Simulation summary

| crystal | space group | case | theory | remark | result |
|---|---|---|---|---|---|
| ZrIrCo4 | F-43m, No. 216 | neutral cobalt-on-iridium antisite defect (Co_{Ir}), periodic cell with 24 atoms | vdW-DF | - | density of states within about 0.4 eV of the Fermi level 1.339 states/eV per atom; spin polarisation near the Fermi level -62.64 %; net spin moment of the cell 25.08 μB; largest spin moment on one atom 1.657 μB |
| Ba6NO3F2 | C2/m, No. 12 | - | BEEF-vdW | - | density of states within about 0.4 eV of the Fermi level 0.202 states/eV per atom |
| Ta2V3Co | R-3m, No. 166 | - | r2SCAN | - | density of states within about 0.4 eV of the Fermi level 1.034 states/eV per atom |
| Ba6Mg6In4GaGe | P-62m, No. 189 | - | r2SCAN | doubtful: it relaxed to a cell whose proportions differ from the given one's by over 8% | density of states within about 0.4 eV of the Fermi level 0.643 states/eV per atom; shear modulus (Hill average) 13.07 GPa; Young's modulus (Hill average) 33.91 GPa; elastic constant C11 35.96 GPa; elastic constant C12 20.70 GPa; elastic constant C13 24.01 GPa |
| Y2NO | R-3m, No. 166 | chlorine-on-nitrogen substitution (Cl_{N}), sublattice concentration 1/7 | MS-PBEl | - | density of states within about 0.4 eV of the Fermi level 0.256 states/eV per atom |
| Ti4V3C3N4 | R3m | Sn substituting for Ti (site 1 of 4), 8.33% Sn | PBEsol | doubtful: the cell isn't fully relaxed | density of states within about 0.4 eV of the Fermi level 0.447 states/eV per atom |
| Hf7TiC6N2 | Cm, No. 8 | - | rMS-RPBEl | - | density of states within about 0.4 eV of the Fermi level 0.146 states/eV per atom |
| NpTe | Fm-3m, No. 225 | tantalum-on-neptunium substitution (Ta_{Np}), sublattice concentration 1/16 | BEEF-vdW | - | density of states within about 0.4 eV of the Fermi level 2.202 states/eV per atom; spin polarisation near the Fermi level 81.48 %; net spin moment of the cell 66.77 μB; largest spin moment on one atom 4.246 μB |